Calculated properties

When a carbon-on-oxygen substitution complexed with a tin-on-hafnium substitution (CO–SnHf) in baddeleyite-type HfO2 (on the O site with 3 Hf neighbours at a mean 2.08 Å, net spin 1 μB at charge +3 and 0 μB at charge +2) is calculated with DD-r2SCAN (remark: it has rearranged away from the named sites; one charge is never the lowest (negative U); the host also self-traps holes; such values missed their lab check), the PL FWHM (0 K, hole capture, initial charge +2) is 0.54 eV.